DFT results

When Y4RuSn in C2/c is calculated with r²SCAN, the occupation n_5p per Sn atom is 3.3 and the Sn 5p-band center vs. EF (occupied states) is -2.09 eV.
We ran r2SCAN+rVV10 on hexagonal PdIn6Sb2 in P-62m and found that its occupation n_5s per Sb atom is 1.6, its Sb 5s-band center vs. EF (occupied states) is -9.11 eV, its occupation n_5p per Sb atom is 3.3 and its Sb 5p-band center vs. EF (occupied states) is -3.18 eV.
We ran r²SCAN on hexagonal Hf4ZnPN2 in P-6m2 and found that its occupation n_5d per Hf atom is 2.8, its Hf 5d-band center vs. EF (occupied states) is -3.17 eV, its occupation n_3d per Zn atom is 9.9, its Zn 3d-band center vs. EF (occupied states) is -6.92 eV, its occupation n_3p per P atom is 3.7 and its P 3p-band center vs. EF (occupied states) is -3.70 eV.
We ran r²SCAN on orthorhombic La3Ag3Zn8 in Immm and found that its occupation n_3d per Zn atom is 10 and its Zn 3d-band center vs. EF (occupied states) is -7.43 eV.
When Rh3Pt3B2 in Cmcm is calculated with r²SCAN, the occupation n_4d per Rh atom is 8.2, the Rh 4d-band center vs. EF (occupied states) is -2.97 eV, the occupation n_5d per Pt atom is 8.8, the Pt 5d-band center vs. EF (occupied states) is -3.76 eV, the occupation n_2p per B atom is 2.4 and the B 2p-band center vs. EF (occupied states) is -5.10 eV.
When monoclinic Sc4Mg3Co2 in P2/m is calculated with r²SCAN, the occupation n_3d per Sc atom is 2.0, the Sc 3d-band center vs. EF (occupied states) is -1.40 eV, the occupation n_3d per Co atom is 7.9 and the Co 3d-band center vs. EF (occupied states) is -2.05 eV.
We ran r2SCAN+rVV10 on triclinic Sn(PF6)F in P1 and found that its occupation n_5s per Sn atom is 1.8, its centre of gravity of the occupied Sn 5s states with respect to the top of the valence band is -2.36 eV, its occupation n_5p per Sn atom is 0.7, its centre of gravity of the occupied Sn 5p states with respect to the top of the valence band is -3.54 eV, its occupation n_3p per P atom is 0.8 and its centre of gravity of the occupied P 3p states with respect to the top of the valence band is -7.12 eV.
We ran r2SCAN+rVV10 on orthorhombic Pb2HfS4 in Pbam and found that its occupation n_6s per Pb atom is 1.9, its centre of gravity of the occupied Pb 6s states with respect to the top of the valence band is -7.08 eV, its occupation n_6p per Pb atom is 1.5, its occupation n_5d per Hf atom is 2.5, its occupation n_3p per S atom is 4.7 and its centre of gravity of the occupied S 3p states with respect to the top of the valence band is -2.62 eV.
When tetragonal La2Rh2Sb in P4/mbm is calculated with r²SCAN, the occupation n_5d per La atom is 2.1, the La 5d-band center vs. EF (occupied states) is -2.54 eV, the occupation n_4f per La atom is 0.2, the La 4f-band center vs. EF (occupied states) is -1.64 eV, the occupation n_4d per Rh atom is 8.4 and the Rh 4d-band center vs. EF (occupied states) is -2.12 eV.
When tetragonal Mg3RhAg2 in P4/mmm is calculated with r²SCAN, the occupation n_4d per Rh atom is 8.9, the Rh 4d-band center vs. EF (occupied states) is -1.97 eV, the occupation n_4d per Ag atom is 9.9 and the Ag 4d-band center vs. EF (occupied states) is -5.33 eV.
We ran r2SCAN+rVV10 on orthorhombic K3GaBi2 in Ibam and found that its occupation n_3p per K atom is 6.0, its centre of gravity of the occupied K 3p states with respect to the top of the valence band is -14.90 eV, its occupation n_4s per Ga atom is 1.2, its centre of gravity of the occupied Ga 4s states with respect to the top of the valence band is -5.74 eV, its occupation n_4p per Ga atom is 2.0 and its occupation n_6s per Bi atom is 1.7.
When tetragonal LaAu2GaAl in I-4m2 is calculated with r²SCAN, the occupation n_4s per Ga atom is 1.2, the Ga 4s-band center vs. EF (occupied states) is -6.62 eV, the occupation n_4p per Ga atom is 2.4, the Ga 4p-band center vs. EF (occupied states) is -3.28 eV, the occupation n_3p per Al atom is 2.2 and the Al 3p-band center vs. EF (occupied states) is -3.32 eV.
When tetragonal NdTeO3Br in P4/nmm is calculated with r2SCAN+rVV10, the occupation n_4p per Br atom is 5.4, the centre of gravity of the occupied Br 4p states with respect to the top of the valence band is -2.22 eV, the occupation n_2p per O atom is 4.9 and the centre of gravity of the occupied O 2p states with respect to the top of the valence band is -3.19 eV.
We ran r²SCAN on Y2Mo3O12 in P-421m and found that its occupation n_4d per Y atom is 1.1, its centre of gravity of the occupied Y 4d states with respect to the top of the valence band is -2.75 eV, its occupation n_4d per Mo atom is 3.4, its centre of gravity of the occupied Mo 4d states with respect to the top of the valence band is -3.56 eV, its occupation n_2p per O atom is 4.8 and its centre of gravity of the occupied O 2p states with respect to the top of the valence band is -1.86 eV.
We ran r²SCAN on YMgPdAu in F-43m and found that its occupation n_4d per Y atom is 2.3, its Y 4d-band center vs. EF (occupied states) is -2.64 eV, its occupation n_4d per Pd atom is 9.5, its Pd 4d-band center vs. EF (occupied states) is -2.99 eV, its occupation n_5d per Au atom is 9.6 and its Au 5d-band center vs. EF (occupied states) is -5.12 eV.
We ran r²SCAN on trigonal YCuSeS in P3m1 and found that its occupation n_4d per Y atom is 1.8, its occupation n_3d per Cu atom is 9.8, its centre of gravity of the occupied Cu 3d states with respect to the top of the valence band is -1.99 eV, its occupation n_4p per Se atom is 4.8, its centre of gravity of the occupied Se 4p states with respect to the top of the valence band is -3.68 eV and its occupation n_3p per S atom is 4.8.